Within PET-OMat-S (machine-learned potential), Ti$_{4}$AuCu (P4/mmm, tetragonal) is found to have a bulk modulus K of 124 GPa. NbTi$_{2}$C$_{2}$ (R-3m, rhombohedral) was studied in DFT-HSE06, where its mean atomic volume equals 12.3 Å³ per atom. Within DFT-r2SCAN, Ta$_{2}$AsP (R3m, rhombohedral) is found to have a ΔH$_{f}$ of -0.51 eV/atom. Within PET-OMAD-S (machine-learned potential), Sr$_{2}$InSi (Amm2, orthorhombic) (remark: without LO-TO splitting) is found to have a highest-frequency Γ mode without LO–TO splitting of 241 cm-1. Within DFT-r2SCAN, La6Al2O (Fm-3m) (-0.75% uniaxial strain along [110]) is found to have a density of electronic states g(E) within roughly 0.2 eV on either side of the Fermi level of 0.909 states/eV per atom, a strain energy E$_{s}$ of 0.329 meV/atom and a uniaxial stress (tension positive) of -0.499 GPa. ZnHfN2 (I-42d) (+0.8% biaxial strain in the (001) plane) was studied in DFT-r2SCAN, where its strain energy E$_{s}$ equals 0.811 meV/atom and its average in-plane stress (tensile positive) equals 1.194 GPa. Within DFT-PBEsol, Sn$_{3}$Pb$_{2}$Si$_{3}$ (P3m1, trigonal) is found to have a mean atomic volume of 30.1 Å³ per atom. Within DFT-HSE06, rhombohedral aluminium carbide (-1.5% [1-100] uniaxial strain) is found to have a calculated lowest direct bandgap of 2.876 eV.